crystal, space group, method, remark, "E_mix (ref. CdAsS2Br and CdSbS2Br, both C2/m) [meV/atom]"
monoclinic Cd2SbAsS4Br2, Cm, revPBE0, doubtful: it includes the strain energy of another functional's geometry, 2.941